Calculations on Mn$_{2}$ZrO$_{6}$ (space group P$\bar{3}$1m, No. 162) (lattice fixed to that of TiMn$_{2}$O$_{6}$) with mTASK yield a largest spin moment on one atom of 3.029 μB.
With HSE06 hybrid DFT, we obtain for D022 TaPt3 (space group I4/mmm) a formation energy of -0.88 eV/atom.